First-principles data

Calculations on N2_ads → 2 N_ads on Mo(110) (NH precoverage = 7.1 nm⁻²) (1.12 nm² cell) with harmonic transition-state theory on r2SCAN+rVV10//rev-vdW-DF2 (remark: the same calculation in rev-vdW-DF2 missed its lab check on clean surfaces' barriers; the layer has a lower arrangement that the search missed; the layer rearranges into a higher form than its reference, and a lower one may exist; the search may have missed a lower arrangement of the layer) yield a log10 of the forward rate coefficient in s⁻¹ at 200 °C of 5.1, a log10 of the forward rate coefficient in s⁻¹ at 300 °C of 6.5, a log10 of the forward rate coefficient in s⁻¹ at 400 °C of 7.5 and a log10 of the site-normalized backward rate constant in s⁻¹ at unit coverages, 300 °C of -13.4.
With harmonic transition-state theory on optB88-vdW//rev-vdW-DF2, we obtain for the elementary step cyclo[C(CH2CH3)CCHCHCH]* + O* -> cyclo[C(CHCH3)CCHCHCH]* + OH* on the Ru(10-15) surface (remark: the same calculation in rev-vdW-DF2 missed its lab check on barriers) a log10 k_fwd (s⁻¹ per site, unit coverages) at 200 °C of 0.3, a log10 k_fwd (s⁻¹ per site, unit coverages) at 300 °C of 2.5, a log10 k_fwd (s⁻¹ per site, unit coverages) at 400 °C of 4.1 and a log10 of the site-normalized backward rate constant in s⁻¹ at unit coverages, 300 °C of 3.1.